DFT results

ZrPt3Si4 (Pm) by DFT-PBEsol -> lattice constant a 5.688 Å, lattice constant b 3.624 Å, lattice constant c 6.181 Å, density 10.28 g/cm³, mean distance to the nearest neighbour 2.473 Å, β of the conventional cell 90.09 °
V$_{2}$H (C2/m, no. 12), biaxially strained by -1.5% in the (001) plane by DFT-PBE -> density of states within about 0.2 eV of the Fermi level 0.742 states/eV per atom, mean Fermi velocity 3.360 10⁵ m/s, energy relative to the unstrained cell 3.939 meV/atom, mean in-plane stress, positive in tension -4.154 GPa
SiSn (R$\bar{3}$m, no. 166), biaxially strained by +1% in the (11$\bar{2}$0) plane by GFN1-xTB (tight binding) -> energy relative to the unstrained cell 1.782 meV/atom, mean in-plane stress, positive in tension 1.012 GPa
Mo$_{2}$Ta$_{2}$O$_{11}$ (R$\bar{3}$m, no. 166) by HSE03 -> calculated smallest direct gap 3.749 eV